First-principles data

| crystal | symmetry | system | theory | result |
|---|---|---|---|---|
| ZrN | P63/mmc, #194 | - | PW91 | lowest optical-branch frequency at the BZ center (negative for an imaginary mode) 172.8 1/cm |
| calcite-type AlBO3 | R-3c, #167 | (0001) biaxial strain, ε = +3% | DFT (PBEsol) | lowest optical-branch frequency at the BZ center (negative for an imaginary mode) 306.6 1/cm; average high-frequency dielectric constant 3.303; n∞ (orientational average) 1.817; birefringence (ne − no) -0.108 |
| In2SbF | P4/nmm | - | SevenNet-l3i5 (machine-learned potential) | lowest optical-branch frequency at the BZ center (negative for an imaginary mode) -51.20 1/cm |
| AlRe2 | I4/mmm, #139 | - | PET-OMAD-S (machine-learned potential) | lowest optical-branch frequency at the BZ center (negative for an imaginary mode) 196.6 1/cm |